DFT results

* MgCd7Se4Te4 (P3m1), neutral Se vacancy (site 1 of 4), 48-atom cell: r²SCAN0 calculated widest band gap in the vicinity of the Fermi level 2.010 eV, calculated E_gap (HOMO-LUMO) 2.010 eV